DFT results

Crystal	Symmetry	Case	Method	Remark	Result
BaPbZr2O6	P4/mmm, #123	-	r2SCAN	doubtful	mh* (harmonic average over directions) 1.550 m_0
Sr2BiNbO6	Pmm2	at 4 GPa	PBE	doubtful	mh* (harmonic average over directions) 1.225 m_0
GeSb2S2Te2	-	two-dimensional structure	LDA	-	mh* (harmonic average over directions) 1.473 m_0
AlB3N4	Imm2, #44	at 1.5 GPa	PBE+D3	doubtful	mh* (harmonic average over directions) 1.188 m_0
InGa5As6	R3	-	PBEsol+D3	doubtful: the gap is so narrow that the bands may be inverted	mh* (harmonic average over directions) 0.058 m_0
SI2	P42/mnm	on the lattice of SeI2	LDA	-	mh* (harmonic average over directions) 1.297 m_0; GH 3.86 GPa; VRH-averaged elastic modulus E 9.96 GPa; elastic stiffness constant C11 7.81 GPa; elastic stiffness constant C12 6.09 GPa
HfZr3O8	I-42m, #121	-0.75% biaxial strain in the (110) plane	r2SCAN	doubtful	mh* (harmonic average over directions) 1.654 m_0
Li5Cl4Br	I4/mmm	at 8 GPa	PBEsol	-	mh* (harmonic average over directions) 0.794 m_0
MgZnO2	Pm, #6	-2.25% biaxial strain in the (001) plane	LDA	-	mh* (harmonic average over directions) 1.066 m_0
InGa3O6	Cm, #8	-	vdW-DF-C09	doubtful	mh* (harmonic average over directions) 0.599 m_0
Na2Hf3Cl8	R3m, #160	+4.5% biaxial strain in the (11-20) plane, other dimensions held	PBEsol	doubtful: the gap is so narrow that the bands may be inverted	mh* (harmonic average over directions) 1.763 m_0
LaYHf2O7	Imma	+1% biaxial strain in the (100) plane	PBEsol	-	mh* (harmonic average over directions) 0.729 m_0; elastic strain energy 2.671 meV/atom; mean in-plane stress (negative in compression) 3.387 GPa